DFT results

| compound | symmetry | system | theory | remark | result |
|---|---|---|---|---|---|
| the aqueous cleavage of the Si-O bond of Si(OH)2-O in the ring Si(OH)2O(SiH2O)4 (a cluster model of SiO2) by HF with H3PO4 | - | 3 further explicit waters, etchant at 1 mol/L, its parts already together, associative path | ωB97M-V/SMD//B3LYP-D4 | this method missed its lab check; in ωB97M-V/SMD it lies below a neighboring minimum, so is no barrier from that side | Gibbs energy of the second transition state relative to the separated reactants (H transfer, 25 °C) 26.6 kJ/mol |
| amorphous 2:1:1 indium-gallium-zinc oxide | - | O atom (bonded to 2 In and 2 Zn at 1.91 to 2.33 Å), quenched structure 8, no defects | HSE06 on r2SCAN geometries | such values missed their lab check; a learned potential made the glass | quadrupole coupling C_Q of ¹⁷O 3.31 MHz |
| diamond cubic Si | Fd-3m | substitutional selenium complexed with substitutional nitrogen, charge 0, spin 1/2, about C3v symmetry, nucleus: Si with 1 N at 1.83 Å and 3 Si at 2.36 to 2.43 Å, 4.62 Å from the atom with the most spin, mean of 3 alike | r2SCAN on HSE06 geometries | the cell is far too small for this state; sensitive to the k-mesh | net spin on the atom (in its Voronoi cell) 0.021 electrons |
| O vacancy near the nitrided SiO2/Si(001) interface | - | 0.9 Å into the Si from interface 1, at a site bonded to 2 Si | HSE06 | one site in one model; one charge is only metastable; this method missed its lab check | vertical level above valence band of Si (charge -2 to -1) 1.17 eV; relaxation energy after the vertical transition (charge -2 to -1) 0.35 eV; mass-weighted displacement ΔQ between the charge states (-1/-2) 2.4 amu^½ Å |